Simulation summary

## rhombohedral Sc₂Pd₂Sn [R3̄m]
r2SCAN results
CIE L*: 75
CIELAB a* (+ red, − green): 4
CIE b*: 0.00
C*: 4

## orthorhombic Cu₃Au₂ [Immm]
r2SCAN results
imaginary dielectric function ε2 (interband only) at 3 eV: 6.5
imaginary dielectric function ε2 (interband only) at 5 eV: 4.8